Computed values

With r²SCAN, we obtain for carbon at the aluminum position in B3 aluminium antimonide (q = +1) an isotropic on-site force constant of C of 9.1 eV/Å².
Calculations on carbon at the aluminum position in wurtzite aluminium nitride (space group P6_3mc) (q = +1) with HSE06 yield a minimum principal value of the onsite force-constant tensor Φ_ii of the carbon atom of 24.6 eV/Å², an on-site IFC of C (intermediate axis) of 24.6 eV/Å² and an on-site spring constant k_max of carbon in the direction of greatest stiffness of 26.4 eV/Å².